{"compound": "Ag₃LaCa₂", "space_group": "Cmmm, No. 65", "method": "r2SCAN", "⟨V_Bader⟩(Ca) [Å3]": 15.2, "⟨V_Bader⟩(La) [Å3]": 24.7, "⟨V_Bader⟩(Ag) [Å3]": 33.4}
{"compound": "La4Cu", "space_group": "I4/m", "method": "r2SCAN", "⟨V_Bader⟩(La) [Å3]": 34.0, "⟨V_Bader⟩(Cu) [Å3]": 27.5}
{"compound": "Li2GaBO4", "space_group": "I-4", "method": "r2SCAN", "⟨V_Bader⟩(Li) [Å3]": 3.0, "⟨V_Bader⟩(Ga) [Å3]": 8.6, "⟨V_Bader⟩(B) [Å3]": 1.2, "⟨V_Bader⟩(O) [Å3]": 13.8}
{"compound": "TcLi₅N₄", "space_group": "Pmmn, No. 59", "method": "r2SCAN", "⟨V_Bader⟩(Li) [Å3]": 3.2, "⟨V_Bader⟩(Tc) [Å3]": 12.2, "⟨V_Bader⟩(N) [Å3]": 19.5}
{"compound": "AuHgRbS₂", "space_group": "P2/c, No. 13", "method": "r2SCAN+rVV10", "⟨V_Bader⟩(Rb) [Å3]": 28.2, "⟨V_Bader⟩(Hg) [Å3]": 22.6, "⟨V_Bader⟩(Au) [Å3]": 27.8, "⟨V_Bader⟩(S) [Å3]": 28.9}
{"compound": "La6SbO12", "space_group": "R-3", "method": "r2SCAN", "⟨V_Bader⟩(La) [Å3]": 18.8, "⟨V_Bader⟩(Sb) [Å3]": 9.6, "⟨V_Bader⟩(O) [Å3]": 15.4}
{"compound": "PdTiHf₂N", "space_group": "P4/mmm, No. 123", "method": "r2SCAN", "⟨V_Bader⟩(Hf) [Å3]": 14.3, "⟨V_Bader⟩(Ti) [Å3]": 11.1, "⟨V_Bader⟩(Pd) [Å3]": 27.3, "⟨V_Bader⟩(N) [Å3]": 11.5}
{"compound": "C₁₈H₁₅BrO₃", "space_group": "P2₁, No. 4", "method": "r2SCAN+rVV10", "⟨V_Bader⟩(C) [Å3]": 10.0, "⟨V_Bader⟩(H) [Å3]": 6.4, "⟨V_Bader⟩(O) [Å3]": 16.0, "⟨V_Bader⟩(Br) [Å3]": 37.9}